First-principles data

Calculations on CrVO4 (I41md) (+2.25% shear strain between [100] and [001]) with DFT (PBE) yield a net moment of 0.50 μB per atom. Experiment gives unstrained Ni (fcc, Fm-3m) a saturation moment per atom of 0.606 μB (0 K). Calculations on Ni (Fm-3m) (+0.8% uniaxial strain along [001]) with DFT-LDA yield a net moment of 0.61 μB per atom. Calculations on MnBi₂Te₄ (R-3m) with DFT-LDA (remark: not the ground state) yield a net moment of 0.71 μB per atom. With r2SCAN+D3(BJ), we obtain for MnC₂O₆ (P2₁/c) (biaxially strained by -1.2% in the (001) plane) a net moment of 0.33 μB per atom. With DFT (PBE), we obtain for HfMo2IrO8 (C2/m) a net moment of 0.24 μB per atom. Calculations on La4Ni3O10 (I4/mmm) (+1.5% uniaxial strain along [001]) with revPBE yield a net moment of 0.00 μB per atom. With PBE+U, we obtain for K₃Ni₂Nb₃O₁₂ (P31m) a net moment of 0.30 μB per atom. Calculations on BaSrRu₂O₆ (Fm-3m) with revPBE yield a net moment of 0.33 μB per atom. With DFT (PBE), we obtain for NiAs-type MnSe (P63/mmc) (-0.5% uniaxial strain along [1-100]) a net moment of 0.00 μB per atom. Calculations on KLaRu2O6 (P4/mmm) with vdW-DF-cx (remark: doubtful) yield a net moment of 0.07 μB per atom. With TPSS, we obtain for Mn₂PCl (P3m1) (AFM, alternating (0001) planes) a net moment of 0.43 μB per atom. With DFT (PBE), we obtain for WVO4 (Cmmm) (spins ferromagnetic) a net moment of 0.36 μB per atom. Calculations on CuPbF₆ (P-1) (sheared by +0.75% between the [001] and [100] axes) with r2SCAN meta-GGA yield a net moment of 0.12 μB per atom. With DFT (PBEsol), we obtain for Bi2RuFeO6 (Pmm2) (remark: doubtful) a net moment of 0.33 μB per atom. In experiments on FePd (disordered fcc, Fm-3m), the saturation moment per atom is 1.5 μB (298 K, atomically disordered). Calculations on L10 FePd (P4/mmm) (spins ferromagnetic) with SCAN yield a net moment of 1.72 μB per atom. Calculations on cementite-type Co₃C (-3.6% uniaxial deformation along [100], cell otherwise fixed) with DFT-LDA yield a net moment of 0.72 μB per atom.